Simulation summary

## Ir4Cu3Ni (Fmm2)
TM results
remark: doubtful: it includes the strain energy of another functional's geometry
energy of mixing ΔE_mix (reference states: IrNi and IrCu, both in space group Pmmn): 8.145 meV atom⁻¹